First-principles data

DFT-HSE06 gives wurtzite GaN with Mg on 25% of the cation sites and W on 8.33% of the cation sites (stress-free, one quasi-random Ga32Mg12W4N48 cell, single domain) (remark: not checked against measurements) a piezoelectric tensor component e33 of 0.91 C m⁻², a piezoelectric tensor component e31 of -0.32 C m⁻², a piezoelectric tensor component e15 of -0.22 C m⁻² and an e31,f of -0.62 C m⁻².
transition-state theory on HSE06-D3(BJ)//r2SCAN+rVV10 gives (1-ethyl-1,4-cyclohexadiene)(ethylbenzene)ruthenium adsorbed on a full inhibitor layer of butylphosphonic acid (bound by BuPO3H2 + OH* → PC4H10O3* + H2O; 3.4 per nm²), less one molecule per cell, on a-SiO2 with an OH site density of 4.1 sites/nm² (1.45 nm² surface unit cell, gas-phase pressure of 10 Pa) (remark: not checked against measurements; one patch of a glass that a learned potential made; the slab has a lower form; with estimated vibrations) a lg θ_eq for molecular adsorption at 250 °C, with no reactions considered of -5.7.
rev-vdW-DF2 predicts that the surface reaction CH3CH(ads) → CH3(ads) + CH(ads) on Mo/N-terminated β-Mo2N(001) (remark: not checked against measurements) has a ΔE_r (each adsorbed species calculated separately) of -0.56 eV.
HSE06 on r2SCAN geometries predicts that an In atom (bonded to 6 O at 2.06 to 2.34 Å) in amorphous In-Zn oxide (In:Zn = 1:1) (defect-free, quenched sample 3) (remark: such values missed their lab check, which had only other elements; a learned potential made the glass) has a ¹¹⁵In quadrupolar coupling constant C_Q of -281 MHz.
DFT-r2SCAN predicts that a native O interstitial paired with Al at the Ga position in IGZO (InGaZnO4) in P2/m (row-ordered Ga/Zn, charge state +1, C1 symmetry (close to Cs)) has an oxygen–oxygen bond distance in the defect centre of 1.341 Å, an average Al–O bond length over 4 bonds to the defect Al of 1.820 Å and a total spin magnetic moment of 1 μB.
optB88-vdW//r2SCAN+rVV10 predicts that the reaction MoO2Cl2 → MoO2Cl* + Cl* at a full inhibitor layer of aniline (bound by aniline → C6H6N* + H*; 4.5 per nm²) on bare C54-TiSi2(001) (1.57 nm² cell) (remark: not checked against measurements; from a constrained structure, not a true saddle; the slab has a lower form; the top may be a constrained point on the way into the layer) has an apparent barrier (transition state vs. separated reactants) of 0.33 eV.
PBE0-D3(BJ)//ωB97X-D3(BJ) predicts that the product complex of the gas-phase ligand exchange MoOCl4 + Al(CH3)3 → MoO(CH3)Cl3 + Al(CH3)2Cl (singlet) (remark: not checked against measurements) has an enthalpy change from the free reactants at 298 K of -156.7 kJ/mol.
harmonic transition-state theory on RPBE//rev-vdW-DF2 predicts that the surface reaction CH2C(CH2)N_ads → CH2CN_ads + CH2_ads on CoSi2(111), Si termination has a log10(k_1/s⁻¹), forward step, T = 200 °C of -4.4, a log10(k_1/s⁻¹), forward step, T = 300 °C of -1.2, a log10(k_1/s⁻¹), forward step, T = 400 °C of 1.0 and a base-10 logarithm of the per-site reverse rate constant in s⁻¹ at 300 °C and unit coverages of 3.9.
B3LYP-D4/C-PCM predicts that the second transition state in the aqueous cleavage of the Si-H bond of Si(OSiH3)3-H (a cluster model of silicon's native oxide) by HO2⁻ (keeping its O-O bond) (3 further explicit waters, etchant at 1 mol/L, associative path; at this point: Si-H breaks and H transfer) has a r(Si–H_leaving) of 1.984 Å and a modulus of the imaginary frequency ω_i of 838 1/cm.
PBEsol on rescaled r2SCAN geometries gives a suspended (111)-oriented film, 0.67 nm in thickness, of iridium (Ir) in Fm-3m (3-atomic-layer slab, ordered H adsorption on the top side at a coverage of 7.8 × 10¹⁴ atoms/cm², conduction along [10-1] at 300 K) (remark: not checked against measurements) a ballistic conductance per unit width at E − E_F = -0.2 eV of 14.0 G₀/nm, a ballistic conductance per unit width at E − E_F = -0.1 eV of 13.5 G₀/nm, a ballistic conductance per unit width at E − E_F = +0.1 eV of 13.1 G₀/nm and a ballistic conductance per unit width at E − E_F = +0.2 eV of 14.0 G₀/nm.
DFT-PBEsol gives polar orthorhombic (Pca21) ZrO2 with Ce on 6.25% of the cation sites (epitaxial constraint: polar phase (111), biaxial strain 0%, orientation of lowest energy for this phase, 1 SQS, Zr30Ce2O64) (remark: not checked against measurements) a relative energy (polar Pca2_1 film = 0) of 0.0 meV per formula unit.
r2SCAN + T-matrix and Boltzmann transport gives Nb at the Ge position in zincblende Ge0.5Si0.5 in F-43m (ordered cell, 1 × 10²⁰ defects per cm³, each with charge -1 and 2 unpaired electrons, no phonon scattering by free carriers) (remark: this method missed its lab check on dopants that give free carriers; leaves out scattering by the defect's spin or reorientation; the real, disordered material conducts heat much less well) a phonon thermal conductivity at room temperature with mean free paths limited to 20 nm by boundary scattering of 7.54 W/m-K, a phonon thermal conductivity at room temperature with mean free paths limited to 100 nm by boundary scattering of 15.3 W/m-K and a phonon thermal conductivity at room temperature with mean free paths limited to 1000 nm by boundary scattering of 28.1 W/m-K.